1. SO3 in P21/c, +2% uniaxial strain along [001], other dimensions held: rev-vdW-DF2 hole conductivity effective mass (directional harmonic mean) 3.963 m_0, E_strain -0.178 meV/atom, uniaxial stress (tension positive) 0.383 GPa
2. rhombohedral Bi1 Cs1 In1 K1 in R3m: DFT (r2SCAN) hole conductivity effective mass (directional harmonic mean) 0.647 m_0, shear modulus (VRH average) 4.93 GPa, modulus of elasticity (Hill average) 12.78 GPa, elastic modulus C11 14.94 GPa, elastic modulus C12 9.89 GPa